Simulation summary

barium bismuth indium sulfide Ba₂BiInS₅ (#36), Ba vacancy defect, 4a site (0, 0.13, 0.37), most favorable growth conditions for the defect by r2SCAN+rVV10 with HSE06 band edges (remark: further charges may be stable) => formation energy E_f of the defect with charge +4 for a Fermi level at the top of the valence band 1.17 eV, formation energy E_f of the defect with charge +2 for a Fermi level at the top of the valence band 0.64 eV, formation energy E_f of the defect with charge +1 for a Fermi level at the top of the valence band 2.23 eV, formation energy E_f of the defect with charge 0 for a Fermi level at the top of the valence band 2.04 eV, formation energy E_f of the defect with charge -2 for a Fermi level at the top of the valence band 3.34 eV
ordered Sr₀.₅Ca₀.₅F₂ (#166), Sr vacancy defect by r2SCAN with HSE06 band edges (remark: further charges may be stable) => number of unpaired spins in charge state +1 1, number of unpaired spins in charge state 0 0.00, number of unpaired spins in charge state -1 1, number of unpaired spins in charge state -2 0.00
A15 Nb₃Si, pair of Nb_Si and Si_Nb antisite defects, charge: 0 by DFT-r2SCAN => formation energy of a close antisite pair 0.96 eV
LaCr2Al20 (Fd-3m), (100) surface, ending in 4 Al over Al and, on the other side, ending in 2 Al over LaAl4 by DFT-r2SCAN => average surface formation energy 1.11 J/m^2, mean surface stress (fxx + fyy)/2 (tension positive) 2.4 N/m
Cu3GaAl2Se6 (C2), Tb on Cu's site, site 2a at 0 0 0 by DFT-HSE06 (remark: 4f levels left out) => transition level ε(2+/0) measured from the VBM 1.42 eV, transition level ε(2+/0) measured down from the CBM 0.49 eV
ScTiSbO6 (P-31c), O vacancy, in the growth that favours it most by r2SCAN with HSE06 band edges (remark: further charges may be stable) => defect formation energy E^f for a mid-gap Fermi level 1.24 eV
(110)-oriented Al(OH)₂Br·2H₂O surface (#15), terminated by H over Br, from the bulk band edges by r2SCAN+rVV10 => CBM depth below vacuum 2.42 eV
HfZrO4 (Pc), Si on Hf's site next to interstitial H, an ordered alloy by DFT-r2SCAN => metastable transition level ε(+/0) measured from the VBM 4.00 eV, metastable transition level ε(0/−) measured from the VBM 1.62 eV